Calculated properties

Bi3CuGeSe7 in P63 by PBEsol → electron effective mass 0.30 m_e
Cr3Pt5 in Cmmm by PBEsol (remark: doubtful) → magnetic moment per atom 0.36 μ_B/atom
ScZr9In2 in P4/mmm, Mg-for-In substitution (Mg(In)), 1 out of 8 by HSE06 → density of states within about 0.4 eV of the Fermi energy 0.836 states/eV per atom
HfAu4Ga in Cmmm, (100) surface, 4.9 Å film by r2SCAN → work function 4.72 eV
ordered KTa0.75Nb0.25O3 in Im-3m, Zr-for-Ta substitution (Zr(Ta)), 1 out of 6 by HSE06 (remark: doubtful) → net spin magnetic moment per cell 1 μ_B
InAlN2 in Pna21, (010) surface, 6.6 Å film by PBEsol → valence band maximum below the vacuum level 5.61 eV
CaTaN2 in R-3m by HSE03+SOC → density of states within about 0.2 eV of the Fermi energy 0.282 states/eV per atom, average Fermi velocity 6.641 10⁵ m/s
Si6C5Ge in C222, neutral native C interstitial (C(i)), 72 atoms per supercell by B3LYP → theoretical widest band gap in the vicinity of the Fermi level 0.989 eV, theoretical energy gap between occupied and unoccupied states 0.989 eV